Simulation summary

1. the reaction Ru(dmpd)* → Ru(CH3C(CH)CHC(CH2)CH3)* + H* on Ru(10-15), dmpd: 2,4-dimethylpentadienyl: harmonic transition-state theory on optB88-vdW//rev-vdW-DF2 (remark: the same calculation in rev-vdW-DF2 missed its lab check on barriers) log₁₀ of the forward rate constant kf (s⁻¹) at 200 °C 4.0, log₁₀ of the forward rate constant kf (s⁻¹) at 300 °C 5.6, log₁₀ of the forward rate constant kf (s⁻¹) at 400 °C 6.7, log10 of the reverse reaction rate per site in s⁻¹ at unit coverages and 300 °C 1.5